r²SCAN gives Rb4CdV5O15Cl (P4) a Rb 4p electron count per atom (filled states) of 6.0, a band center ε_4p − E_VBM of occupied Rb states of -8.22 eV, a Cd 4d electron count per atom (filled states) of 10, a band center ε_4d − E_VBM of occupied Cd states of -5.83 eV, a V 3d electron count per atom (filled states) of 2.9 and a band center ε_3d − E_VBM of occupied V states of -3.04 eV.